Computed values

According to DFT (r2SCAN), the (011) surface of RuSbAs (Pmn2₁) (terminated by As over As and Ru and, on the other side, terminated by Sb over Sb and Ru) has a mean surface energy of 1.29 J/m² and a mean tensile surface stress averaged over directions of 0.9 N/m.

According to DFT (r2SCAN), the (110) surface of zirconium diantimonide (ZrSb₂) (Pnnm) (terminated by Sb over 2 Sb and, on the other side, terminated by Sb over Sb and Zr) has a mean surface energy of 0.90 J/m² and a mean tensile surface stress averaged over directions of 0.5 N/m.

At the DFT (r2SCAN) level, the (10-1) surface of Hf₂TiPd₄As₄ (Pm) (terminated by a half layer of As over Pd and, on the other side, terminated by a half layer of As over Pd, Pd, As and Pd) shows a mean surface energy of 1.17 J/m² and a mean tensile surface stress averaged over directions of 0.9 N/m.

At the DFT (r2SCAN) level, the (010) surface of Ag₃Sn (Imm2) (terminated by AgSn over Ag and, on the other side, terminated by Ag over Ag) shows a mean surface energy of 0.75 J/m² and a mean tensile surface stress averaged over directions of 1.9 N/m.

At the DFT (r2SCAN) level, the (110) surface of epsilon-iron monosilicide (terminated by Si over FeSi) shows a mean surface energy of 2.10 J/m² and a mean tensile surface stress averaged over directions of 1.9 N/m.

According to DFT (r2SCAN), the (0001) surface of Zr₅Al₃ (P6₃/mcm) (terminated by 2 Zr over Zr₃Al₃ and, on the other side, terminated by Zr₃Al₃ over 2 Zr) has a mean surface energy of 1.70 J/m² and a mean tensile surface stress averaged over directions of 1.0 N/m.

According to DFT (r2SCAN), the (111) surface of La6In2CO (Fm-3m) (ending in O over La3In and, on the other side, ending in La3In over C) has a mean surface energy of 0.91 J/m² and a mean tensile surface stress averaged over directions of 0.4 N/m.

At the DFT (r2SCAN) level, the (010) surface of ordered W₀.₇₅Mo₀.₂₅ (P2/m) (terminated by WMo over 2 W and, on the other side, terminated by 2 W over WMo) shows a mean surface energy of 3.41 J/m² and a mean tensile surface stress averaged over directions of 4.1 N/m.